Calculated properties

1. WSi2 (I4/mmm), Ru migration by the vacancy mechanism, on W's site, paired with a vacancy of W, rich limits set by the pure elements or spontaneous vacancies, ignoring other compounds: r2SCAN meta-GGA (remark: this method missed its lab check; may not be converged with the cell's size; an upper bound; diffusion in real samples may be far faster) diffusion activation energy at the equilibrium vacancy concentration under W-rich conditions 10.02 eV, diffusion activation energy at the equilibrium vacancy concentration under Si-rich conditions 9.08 eV
2. heavily doped InGaZnO4 (R3m) in which 3.1×10²¹ tungsten atoms per cm³ replace 25% of the zinc atoms, crystal with separate Ga and Zn layers, neutral dopants in a periodic supercell, undoped r2SCAN lattice parameters, Cs site symmetry, without SOC: r2SCAN meta-GGA (remark: not checked against measurements; another form is close in energy, and other methods may prefer it; its carriers are neither clearly free nor bound; the valence band edge is ill-defined) mean energy of the minority-spin W d level in the conduction band (above the valence band edge) 4.97 eV, bottom of the minority-spin W d level in the conduction band (above the valence band edge) 4.22 eV, top of the minority-spin W d level in the conduction band (above the valence band edge) 5.59 eV, electron filling of the minority-spin tungsten d level within the conduction band 0.0 %, share on W of the minority-spin W d level in the conduction band 56 %
3. tungsten (Im-3m, no. 229), surface step with line direction [1-11] on the (110) plane, no reconstruction, monolayer-high, from the (5 4 -1) vicinal surface with 11.6 Å wide terraces: RPBE on rescaled PBEsol geometries (remark: such dipoles came out smaller than the few measured ones) step-edge dipole p_step per unit cell along the step (positive if the work function drops) 0.167 D
4. m-hafnium oxide, complex of an O monovacancy and a H interstitial, q = +1, 3-coordinate O site, point group C1: r2SCAN meta-GGA (remark: the H fills the vacancy) mean separation of the defect's hydrogen atom from 2 neighbouring hafnium atoms 2.136 Å, total spin magnetic moment 0 μB
5. SiOCH, modeled as methylated amorphous SiO2 with 2.8 Si-CH3 and 1.4 OH per nm², reaction AsH3 → AsH2* + H* (with the H going to the surface's O, opening one of the surface's Si-O bonds), surface cell area 1.45 nm²: r²SCAN+rVV10 (remark: not checked against measurements; one patch of a glass that a learned potential made; the slab may have a lower form) final-state energy with products adsorbed, relative to reactants at infinite separation 1.37 eV
6. clean NiAl(110) slab, surface Ni atom (bonded to H, 6 Al and 4 Ni; 0.1 Å below the adsorbate-free surface's top heavy atom) beside reacted GeH4 (split into GeH3 (on Ni) and H (on Ni)), areal coverage of 1.08 per square nanometer: r²SCAN ΔSCF on r²SCAN+rVV10 geometries (remark: its lab check passed, but had no case like this; other products may be lower) binding energy of the Ni 2p3/2 photoemission line (zero at the Fermi level, calibrated using one measured line) 852.73 eV, Ni 2p3/2 CLS relative to the substrate component -0.14 eV, initial-state term of ΔEB(Ni 2p3/2) relative to the substrate line -0.15 eV, core-hole screening contribution to the Ni 2p3/2 BE shift relative to the substrate signal 0.01 eV
7. CH3C(CH2)CH3 on Al/Sc-terminated Al3Sc(111): detailed balance with unit sticking on optB88-vdW//rev-vdW-DF2 (remark: the same calculation in rev-vdW-DF2 missed its lab check on binding energies) log10(k_des/s⁻¹) at 200 °C 9.2, log10(k_des/s⁻¹) at 300 °C 10.3, log10(k_des/s⁻¹) at 400 °C 11.1
8. second transition state in the aqueous cleavage of the Ti-N bond of Ti(OOH)(OH)2-NHTi(OH)3 (a cluster model of titanium nitride in peroxide) by HCl, 3 further explicit waters, etchant at 1 mol/L, its parts already together, a path on which the metal first binds the new group; at this point: Ti-N breaks: B3LYP-D4/C-PCM Ti-N bond distance (bond to the leaving group) 3.182 Å, modulus of the imaginary frequency ωi 78 cm⁻¹
9. hydrogenated amorphous silicon nitride (SiN:H) with 20% H (modelled as Si44N62H26), one CH4 molecule, at one cell's bottleneck, in a ring of 6 Si and 6 N atoms, centred 0.89 Å from the nearest atom of the undisturbed glass, closest contact H to N 1.86 Å: r²SCAN+rVV10 (remark: the glass is a bond-switching model) hop distance over the barrier 4.0 Å, largest shift in position of a glass atom from before to after the hop 1.2 Å, energy barrier for that single jump from its higher-energy side at coarser settings 0.52 eV, energy barrier for that single jump from its lower-energy side at coarser settings 3.69 eV
10. interstitial H near the interface of nitrided SiO2 on 4H-SiC(11-20), 1.5 Å into the 4H-SiC from interface 2, bonded to 1 N at charge +1, bonded to 2 Si at charge -1: HSE06 hybrid DFT (remark: one site in one model; its depth differs with its charge) spin-only total magnetic moment of the supercell, charge state -1 0.00 μB, distance from the H atom to its nearest bonded neighbor, Si, in the -1 charge state 1.755 Å, net atomic charge on the H atom from IAO population analysis, charge state -1 -0.31 e
11. clean TiN(100) versus amorphous SiO2 with a surface OH density of 4.1 per nm², initial uptake of tricarbonyl(trimethylenemethane)ruthenium with no inhibitor, precursor pressure at the surface 10 Pa: transition-state theory on r²SCAN+rVV10 (no better than guessing on published processes) (remark: this method missed its lab check on sticking probabilities; first steps on ideal surfaces, not a film's selectivity; one patch of a glass that a learned potential made; the reference surface relaxed to a lower form; the slab has a lower form; this approach missed its lab check on selectivity) log₁₀(r(TiN(100))/r(SiO2)), T = 150 °C 7.2
12. the reaction cyclo[CH(O)CH2CH2CHCHCH]* + O* → cyclo[CH(O)CH2CHCHCHCH]* + OH* on Rh(111): harmonic transition-state theory on RPBE//rev-vdW-DF2 log10 of the forward rate constant in s⁻¹ at 200 °C, per site at unit coverages 0.0, log10 of the forward rate constant in s⁻¹ at 300 °C, per site at unit coverages 2.3, log10 of the forward rate constant in s⁻¹ at 400 °C, per site at unit coverages 4.0, log10 of the reverse rate constant in s⁻¹ at 300 °C, per site at unit coverages 4.7